First-principles data

pristine Rh(111), surface Rh atom (bonded to 9 Rh, and to Cl of the adsorbate; level with the adsorbate-free surface's top heavy atom; one of 3 alike) beside reacted HCl (split into Cl (on Rh) and H (on Rh)), coverage 1.01 per nm² / RPBE ΔSCF on r2SCAN+rVV10 geometries (remark: other products may be lower) / Rh 3d5/2 BE (vs. E_F, one-point calibration to experiment): 306.88 eV / ΔBE(Rh 3d5/2) vs. the substrate peak: -0.34 eV